First-principles data

When V5Rh4Pd [P4/mmm, tetragonal] is calculated with DFT (r2SCAN), the main component Vzz of the EFG tensor at Pd is 1.61 ×10²¹ V/m², the Pd quadrupolar asymmetry parameter ηQ is 0.00, the magnitude of CQ(Pd) is 25.7 MHz and the position of the highest-frequency peak in the palladium NQR spectrum is 7.72 MHz. When ordered YGe0.5Si0.5 [Pmc21, orthorhombic] is calculated with DFT (r2SCAN), the main component Vzz of the EFG tensor at Ge is -8.54 ×10²¹ V/m², the Ge quadrupolar asymmetry parameter ηQ is 0.32, the magnitude of CQ(Ge) is 40.5 MHz, the position of the highest-frequency peak in the germanium NQR spectrum is 6.69 MHz, the main component Vzz of the EFG tensor at Si is -3.47 ×10²¹ V/m² and the Si quadrupolar asymmetry parameter ηQ is 0.37. When Mg6NiCoO8 [P4/mmm] is calculated with r2SCAN+U, the main component Vzz of the EFG tensor at Ni is -1.09 ×10²¹ V/m², the Ni quadrupolar asymmetry parameter ηQ is 0.03, the magnitude of CQ(Ni) is 4.27 MHz, the position of the highest-frequency peak in the nickel NQR spectrum is 2.13 MHz, the main component Vzz of the EFG tensor at Co is 10.8 ×10²¹ V/m² and the Co quadrupolar asymmetry parameter ηQ is 0.10. We ran r2SCAN+rVV10 on C5H6Cl3GeN [P21/c, monoclinic] and found that its main component Vzz of the EFG tensor at N is 1.59 ×10²¹ V/m², its N quadrupolar asymmetry parameter ηQ is 0.88, its magnitude of CQ(N) is 0.783 MHz, its position of the highest-frequency peak in the nitrogen NQR spectrum is 0.760 MHz, its main component Vzz of the EFG tensor at Ge is -10.6 ×10²¹ V/m² and its Ge quadrupolar asymmetry parameter ηQ is 0.08.